First-principles data

## HfVO<sub>4</sub> (space group Cmmm)
r2SCAN results
ρ<sub>calc</sub>: 7.27 g/cc
formation energy with respect to competing phases: 98 meV/atom
E<sub>coh</sub>: 6.86 eV atom⁻¹